At the r2SCAN+rVV10 level, an O vacancy near the interface of amorphous Al2O3 on the (001) surface of bixbyite In2O3 (2.5 Å into the bixbyite In2O3 from interface 2, total charge 0, reaction: the O vacancy + H2 → 2 H on its cations) (remark: one path at one site in one model; not checked against measurements) shows an initial-state energy on the reaction path, measured from the bare neutral site and isolated H2 of 0.93 eV, a relative energy of the transition state (zero: separated neutral site and H2 gas molecule) of 1.25 eV and a final-state energy on the reaction path, measured from the unreacted neutral site and isolated H2 of -0.01 eV.

According to HSE, near-interface oxygen vacancy in a-SiO2/a-InGaZnO4 (1.6 Å into the amorphous SiO2 from interface 1, total charge 0, reaction: the O vacancy + H2 → 2 H on its cations) (remark: one path at one site in one model; the bonds that change differ from those named; may include a change elsewhere in the stack; not checked against measurements) has an initial-state energy on the reaction path, measured from the bare neutral site and isolated H2 of 0.01 eV, a relative energy of the transition state (zero: separated neutral site and H2 gas molecule) of 1.85 eV and a final-state energy on the reaction path, measured from the unreacted neutral site and isolated H2 of -0.35 eV.

According to r2SCAN+rVV10, near-interface oxygen vacancy in a-Al2O3/a-InGa3Zn2O8 (0.3 Å into the amorphous InGa3Zn2O8 from interface 1, total charge 0, reaction: the O vacancy + H2 → 2 H on its cations) (remark: one path at one site in one model; not checked against measurements) has an initial-state energy on the reaction path, measured from the bare neutral site and isolated H2 of 0.26 eV and a relative energy of the transition state (zero: separated neutral site and H2 gas molecule) of 1.65 eV.

According to r2SCAN+rVV10, an ordinary carbon-carbon bond near the boundary between SiO2 and the polar faces of the 4H polytype of SiC (model 4) (1.1 Å into the 4H-SiC from interface 1, the Si face, (0001), of 4H-SiC against SiO2, total charge 0, reaction: C-C + H2 → C-H + H-C) (remark: one path at one site in one model; not checked against measurements) has an initial-state energy on the reaction path, measured from the bare neutral site and isolated H2 of 0.03 eV, a relative energy of the transition state (zero: separated neutral site and H2 gas molecule) of 3.58 eV and a final-state energy on the reaction path, measured from the unreacted neutral site and isolated H2 of 0.25 eV.

At the RPBE level, an O vacancy near the interface of monoclinic HfO2(001) on amorphous SiO2 (0.6 Å into the amorphous SiO2 from interface 1, total charge 0, reaction: the O vacancy + H2 → 2 H on its cations) (remark: one path at one site in one model; not checked against measurements) shows an initial-state energy on the reaction path, measured from the bare neutral site and isolated H2 of 2.19 eV, a relative energy of the transition state (zero: separated neutral site and H2 gas molecule) of 2.48 eV and a final-state energy on the reaction path, measured from the unreacted neutral site and isolated H2 of 0.71 eV.